Q: What does r2SCAN give for AuVTi2N in P4/mmm?
A: The ΔEf is -1.1 eV atom⁻¹.

Task: estimate the r2SCAN result for NbWMo6 in P4/mmm.
Answer: ΔEf 0.0 eV atom⁻¹

Q: What does r²SCAN+U+rVV10 give for Fe2CuCsI8 in C2/m?
A: The ΔEf is -0.5 eV atom⁻¹.

Q: What does r2SCAN give for Y3NiPt2Pb3 in P-62m?
A: The ΔEf is -0.9 eV atom⁻¹.